DFT results

r2SCAN-D4/SMD//B3LYP-D4 with 12 explicit outer waters run on reaction [NbO(O2)(OH)2(H2O)2]⁻(aq) ⇌ [NbO(O2)(OH)3(H2O)]²⁻(aq) + H⁺(aq), ligand, in any protonation state: peroxide (remark: the same calculation in ωB97M-V/SMD missed its lab check; the method's mean absolute error on like measurements is 2.6 log units) finished: acidity constant pK_a at 25 °C = 7.5
r2SCAN-D4/SMD//B3LYP-D4 with no outer waters and a literature proton hydration energy run on the aqueous equilibrium [Cu(H2PO4)(H2O)5]⁺ ⇌ [Cu(HPO4)(H2O)4] + H2O + H⁺, ligand, in any protonation state: phosphate (remark: the same calculation in ωB97M-V/SMD missed its lab check; the method's mean absolute error on like measurements is 4.0 log units) finished: acidity constant pK_a at 25 °C = 1.7
DLPNO-CCSD(T)/CBS//B3LYP-D4 plus ωB97M-V/SMD solvation with no outer waters and a literature proton hydration energy run on acid dissociation [Ge(C2O4)(OH)2(H2O)2] ⇌ [Ge(C2O4)(OH)3(H2O)]⁻ + H⁺ in water, ligand, in any protonation state: oxalate (remark: the same calculation in ωB97M-V/SMD missed its lab check; the method's mean absolute error on like measurements is 4.4 log units) finished: acidity constant pK_a at 25 °C = -2.3
r2SCAN-D4/SMD//B3LYP-D4 with 12 explicit outer waters run on equilibrium H3P2O7⁻(aq) ⇌ H2P2O7²⁻(aq) + H⁺(aq), ligand, in any protonation state: pyrophosphate (remark: the method's mean absolute error on like measurements is 2.0 log units; a species often fell apart among outer waters) finished: acidity constant pK_a at 25 °C = 2.4
ωB97M-V/SMD//B3LYP-D4 with 12 explicit outer waters run on the aqueous equilibrium [Pb(HO2)(H2O)5]⁺ ⇌ [Pb(HO2)(OH)(H2O)2] + 2 H2O + H⁺, ligand, in any protonation state: peroxide (remark: this method missed its lab check; the method's mean absolute error on like measurements is 1.6 log units) finished: acidity constant pK_a at 25 °C = 8.4, standard reaction Gibbs energy at 25 °C = 48.0 kJ mol⁻¹
PBE0-D3(BJ)/SMD//B3LYP-D4 with no outer waters and a literature proton hydration energy run on aqueous equilibrium C4H16N3³⁺ ⇌ C4H15N3²⁺ + H⁺, ligand, in any protonation state: diethylenetriamine (remark: the same calculation in ωB97M-V/SMD missed its lab check; the method's mean absolute error on like measurements is 3.8 log units) finished: acidity constant pK_a at 25 °C = 2.6
ωB97M-V/SMD//B3LYP-D4 with no outer waters and a literature proton hydration energy run on the aqueous equilibrium [Ce(NH3)(H2O)8]⁴⁺ ⇌ [Ce(NH3)(OH)(H2O)7]³⁺ + H⁺ (remark: this method missed its lab check; the method's mean absolute error on like measurements is 4.1 log units) finished: acidity constant pK_a at 25 °C = -9.1, standard reaction Gibbs energy at 25 °C = -52.2 kJ mol⁻¹
ωB97M-V/SMD//B3LYP-D4 with 12 explicit outer waters run on acid dissociation [Co(C4H4O6)(H2O)3] ⇌ [Co(C4H3O6)(H2O)3]⁻ + H⁺ in water, ligand, in any protonation state: L-tartrate (remark: this method missed its lab check; the method's mean absolute error on like measurements is 1.6 log units) finished: acidity constant pK_a at 25 °C = 7.8, standard reaction Gibbs energy at 25 °C = 44.5 kJ mol⁻¹
ωB97M-V/SMD//B3LYP-D4 with no outer waters and a literature proton hydration energy run on the aqueous equilibrium [Co(C3H4N2)(H2O)5]³⁺ ⇌ [Co(C3H4N2)(OH)(H2O)4]²⁺ + H⁺, ligand, in any protonation state: pyrazole (remark: this method missed its lab check; the method's mean absolute error on like measurements is 4.1 log units) finished: acidity constant pK_a at 25 °C = -7.2, standard reaction Gibbs energy at 25 °C = -41.4 kJ mol⁻¹
LC-ωPBE-D3(BJ)/SMD//B3LYP-D4 with no outer waters and a literature proton hydration energy run on the aqueous equilibrium [Sb(C2H3O2)(OH)2(H2O)] ⇌ [Sb(C2H3O2)(OH)3]⁻ + H⁺, ligand, in any protonation state: acetate (remark: the same calculation in ωB97M-V/SMD missed its lab check; the method's mean absolute error on like measurements is 4.1 log units) finished: acidity constant pK_a at 25 °C = 8.3
PBE0-D3(BJ)/SMD//B3LYP-D4 with no outer waters and a literature proton hydration energy run on acid–base equilibrium [Ni(NH3)(H2O)5]²⁺ ⇌ H⁺ + [Ni(NH3)(OH)(H2O)4]⁺ in aqueous medium (remark: the same calculation in ωB97M-V/SMD missed its lab check; the method's mean absolute error on like measurements is 4.1 log units) finished: acidity constant pK_a at 25 °C = 13.5
PBE0-D3(BJ)/SMD//B3LYP-D4 with no outer waters and a literature proton hydration energy run on H⁺ release by C3H8NO2⁺ in water to form its conjugate base C3H7NO2, ligand, in any protonation state: L-alaninate (remark: the same calculation in ωB97M-V/SMD missed its lab check; the method's mean absolute error on like measurements is 3.8 log units) finished: acidity constant pK_a at 25 °C = 3.4
PBE0-D3(BJ)/SMD//B3LYP-D4 with 12 explicit outer waters run on acid dissociation [Ni(C6H6O7)(H2O)3] ⇌ [Ni(C6H5O7)(H2O)3]⁻ + H⁺ in water, ligand, in any protonation state: citrate (remark: the same calculation in ωB97M-V/SMD missed its lab check; the method's mean absolute error on like measurements is 2.2 log units) finished: acidity constant pK_a at 25 °C = 2.4
PBE0-D3(BJ)/SMD//B3LYP-D4 with no outer waters and a literature proton hydration energy run on acid dissociation [WO(OH)3(H2O)2] ⇌ [WO(OH)4(H2O)]⁻ + H⁺ in water (remark: the same calculation in ωB97M-V/SMD missed its lab check; the method's mean absolute error on like measurements is 4.1 log units) finished: acidity constant pK_a at 25 °C = 4.4
ωB97M-V/C-PCM//B3LYP-D4 with no outer waters and a literature proton hydration energy run on aqueous deprotonation reaction [NiCl(H2O)5]⁺ → [NiCl(OH)(H2O)4] + H⁺ (remark: the same calculation in ωB97M-V/SMD missed its lab check) finished: acidity constant pK_a at 25 °C = 11.2
DLPNO-CCSD(T)/CBS//B3LYP-D4 plus ωB97M-V/SMD solvation with no outer waters and a literature proton hydration energy run on reaction of [GeCl3(OH)] with H2O in water to give [GeCl3(OH)2]⁻ and H⁺ (remark: the same calculation in ωB97M-V/SMD missed its lab check; the method's mean absolute error on like measurements is 4.4 log units) finished: acidity constant pK_a at 25 °C = 2.1
ωB97M-V/SMD//B3LYP-D4 with 12 explicit outer waters plus a DLPNO-CCSD(T) correction found without them run on solution equilibrium C4H5NO2 ⇄ C4H4NO2⁻ + H⁺ (solvent: water), ligand, in any protonation state: succinimidate (remark: the method's mean absolute error on like measurements is 1.0 log units; a structure keeps a stray imaginary mode) finished: acidity constant pK_a at 25 °C = 9.2
ωB97M-V/SMD//B3LYP-D4 with 12 explicit outer waters run on aqueous deprotonation reaction [Ru(C6H4O2)(H2O)4]⁺ → [Ru(C6H4O2)(OH)(H2O)3] + H⁺, ligand, in any protonation state: catecholate (remark: this method missed its lab check; the method's mean absolute error on like measurements is 1.6 log units) finished: acidity constant pK_a at 25 °C = 3.5, standard reaction Gibbs energy at 25 °C = 20.1 kJ mol⁻¹
ωB97M-V/C-PCM//B3LYP-D4 with no outer waters and a literature proton hydration energy run on acid dissociation [Cu(C4H4O6)(H2O)3] ⇌ [Cu(C4H3O6)(H2O)3]⁻ + H⁺ in water, ligand, in any protonation state: L-tartrate (remark: the same calculation in ωB97M-V/SMD missed its lab check) finished: acidity constant pK_a at 25 °C = 9.5
ωB97M-V/SMD//B3LYP-D4 with 12 explicit outer waters run on aqueous equilibrium [AsO3(OH)]²⁻ ⇌ [AsO4]³⁻ + H⁺ (remark: this method missed its lab check; the method's mean absolute error on like measurements is 1.6 log units) finished: acidity constant pK_a at 25 °C = 13.0, standard reaction Gibbs energy at 25 °C = 74.0 kJ mol⁻¹
ωB97M-V/SMD//B3LYP-D4 with 12 explicit outer waters run on H⁺ release by C7H7N2⁺ in water to form its conjugate base C7H6N2, ligand, in any protonation state: benzimidazole (remark: the method's mean absolute error on like measurements is 1.1 log units) finished: acidity constant pK_a at 25 °C = 5.1, standard reaction Gibbs energy at 25 °C = 29.3 kJ mol⁻¹
r2SCAN-D4/SMD//B3LYP-D4 with 12 explicit outer waters run on [WO(O2)(OH)2(H2O)2](aq) ⇌ [WO2(O2)(OH)]⁻(aq) + 2 H2O + H⁺(aq), ligand, in any protonation state: peroxide (remark: the same calculation in ωB97M-V/SMD missed its lab check; the method's mean absolute error on like measurements is 2.6 log units) finished: acidity constant pK_a at 25 °C = 3.4
PBE0-D3(BJ)/SMD//B3LYP-D4 with no outer waters and a literature proton hydration energy run on acid–base equilibrium [MoF(H2O)5]²⁺ ⇌ H⁺ + [MoF(OH)(H2O)4]⁺ in aqueous medium (remark: the same calculation in ωB97M-V/SMD missed its lab check; the method's mean absolute error on like measurements is 4.1 log units) finished: acidity constant pK_a at 25 °C = 3.4
ωB97M-V/SMD//B3LYP-D4 with 12 explicit outer waters plus a DLPNO-CCSD(T) correction found without them run on acid–base equilibrium [TiO(H2O)5]²⁺ ⇌ H⁺ + [Ti(OH)3(H2O)3]⁺ in aqueous medium (remark: the same calculation in ωB97M-V/SMD missed its lab check; the method's mean absolute error on like measurements is 1.9 log units) finished: acidity constant pK_a at 25 °C = 8.9